Calculated properties

According to r2SCAN, an O atom (bonded to 3 Ga; 3.62 Å from the defect) at an O vacancy holding one H (charge -1; as H on metal; the missing O was bonded to 1 In and 2 Ga; nearest metals Ga at 1.7 Å, Ga at 1.8 Å, In at 2.4 Å, Zn at 2.8 Å and Zn at 3.2 Å) in amorphous InGaZnO4 (a-InGaZnO4) (remark: not checked against measurements; a learned potential made the glass; metals trap two of the electrons, and in HSE06 such forms are almost never as stable as charge +1; without the cell's charged background, about 0.2 eV higher per unit of positive charge; with the core hole its sign may differ) has an O 1s binding energy shift without final-state effects, relative to the O average in the defect-free film of -0.03 eV and an initial-state O 1s core-level shift (CLS) from the same atom's binding energy in the pristine structure of -0.11 eV.